Simulation summary

At the vdW-DF-C09 level, orthorhombic La2OsCuSi4 (lanthanum osmium copper silicide) in Amm2, orthorhombic shows a density of electronic states g(E) within roughly 0.2 eV on either side of the Fermi level of 0.458 states/eV per atom. According to rMS-RPBEl, PbCd2Se2Te in P3m1 has an atomic volume of 27 Å³/atom. According to DFT (LDA), TaZnAl2 in P4/mmm has a calculated band gap Eg of 0.0 eV. According to r2SCAN+D3(BJ), 2H-niobium(IV) selenide in P6_3/mmc, hexagonal (under uniaxial strain of +4.5% in the [1-100] direction) has a lattice parameter a of 3.566 Å, a c-axis lattice parameter of 12.79 Å, a mass per unit volume of 6.089 g/cm^3, an average nearest-neighbor distance ⟨dNN⟩ of 2.601 Å, a distance from selenium to the closest atom in its first coordination shell of 2.601 Å and a maximum first-shell Se–neighbour separation r_max of 2.635 Å. Experiment gives unstrained NbSe2 (2H, P63/mmc) a density of 6.3 g/cm³. Experiment gives unstrained NbSe2 (P63/mmc) a = 3.44 Å. According to DFT-PBEsol, trigonal Ag-Cu compound AgCu8 in P-31m, trigonal has an atomic volume of 12 Å³/atom. According to DFT-PBEsol, rhombohedral Cd3Mg2Se4Te in R3m, rhombohedral has a heat of formation of -0.8 eV per atom. At the PBEsol+SOC level, tetragonal Hf-Mn-Ag compound HfMnAg in I4mm, tetragonal shows a net magnetization of 0.9 μB/atom. According to rVV10, monoclinic VNiCl4I2 in C2/m, monoclinic (remark: without LO-TO splitting) has a highest Γ-point phonon frequency of 320 cm^-1. According to PET-OMat-S (machine-learned potential), tetragonal Mn-Al compound Mn4Al in I4/m, tetragonal has a heat of formation of -0.1 eV per atom. According to DFT-PBEsol, tetragonal Ta-Cr-Au compound Ta7CrAu4 in I4mm, tetragonal has an atomic volume of 17 Å³/atom. At the DFT-PBEsol level, Ni7Pt2 in P-62m shows a net magnetization of 0.6 μB/atom. According to rigid-ion Morse (force field), willemite-type zinc orthogermanate (under uniaxial strain of -2% in the [0001] direction) has a strain energy Es of 2.567 meV per atom and a σ (uniaxial, tension positive) of -3.131 GPa.